[LAK on r2SCAN geometries] AlAs (F-43m) at 6.25% Te occupancy of the As site (1.4×10²¹ Te atoms per cm³), neutral dopants in a periodic supercell, undoped r2SCAN lattice parameters, without SOC (remark: not checked against measurements): doping-induced shift of the lowest level of the split conduction band edge = -0.286 eV, spectral weight (split conduction band edge, lowest level) = 33 %, energy shift on doping of the second-lowest component of the split conduction band minimum = 0.012 eV, spectral weight carried by the second-lowest level arising from the conduction-band-edge splitting = 67 %
[LAK on r2SCAN geometries] 4H-SiC (P63mc) with Be on 1.56% of the C sites (7.6×10²⁰ cm⁻³), periodic array of neutral dopants, site beside 4 Si (quasi-cubic), at the undoped r2SCAN lattice, site symmetry 3m, no spin-orbit coupling (remark: not checked against measurements; another form is close in energy, and other methods may prefer it): doping-induced shift of the lowest sublevel of the split Ec (minority spin, ↓) = 0.016 eV, spectral weight carried by the lowest level split from the bottom of the conduction band, for minority spin = 60 %, doping-induced shift of the second-lowest level of the split conduction band edge (minority spin) = 0.161 eV, spectral weight of the next-to-lowest minority-spin level formed by the splitting of the bottom of the conduction band = 31 %